B2GP-PLYP-D3(BJ)//ωB97X-D3(BJ) run on gas-phase dissociative electron attachment e⁻ + GeMeI → GeMe + I⁻ (remark: not checked against measurements) finished: thermochemical threshold energy at 0 K = 0.01 eV
PBE0-D3(BJ)//ωB97X-D3(BJ) run on gas-phase dissociative ionization e⁻ + GeCl3(NEt2) → GeCl3 + NEt2⁺ (rearranged) + 2 e⁻ (remark: not checked against measurements) finished: thermochemical threshold energy at 0 K = 8.05 eV
CCSD(T)//ωB97X-D3(BJ) run on gas-phase dissociative ionization e⁻ + SnH2Me2 → SnHMe2 + H⁺ + 2 e⁻ (remark: not checked against measurements) finished: thermochemical threshold energy at 0 K = 16.86 eV
CCSD(T)//ωB97X-D3(BJ) run on gas-phase dissociative ionization e⁻ + IrMeCl3 → IrCl3⁺ + CH3 + 2 e⁻ (remark: not checked against measurements; a ground state's spin is unsure) finished: thermochemical threshold energy at 0 K = 11.69 eV